Within ωB97M-V/SMD//B3LYP-D4 with no outer waters, aqueous [Sn(C3H2O4)2]²⁻ (seesaw, singlet, ligand bound by 4 carboxyl O; ligand, in any protonation state: malonate) is found to have an IAO net charge q(Sn) of 1.07 e and a mean intrinsic atomic orbital charge per malonate ligand of -1.54 e.